Computed values

Calculations on Ag on Ga's site in zinc-blende GaAs [F-43m] (charge -1, spin 1/2, about C1 symmetry, nucleus: As with 3 Ga at 2.40 to 2.43 Å and 1 Ag at 2.51 Å, 4.09 Å from the atom with the most spin) with DD-PBE0 on HSE06 geometries (remark: sensitive to the k-mesh; the isotropic part lacks core polarization) yield an A_iso(⁷⁵As) of 17.2 MHz and a ⁷⁵As anisotropic hyperfine constant b (A∥ = a + 2b) of 19.4 MHz.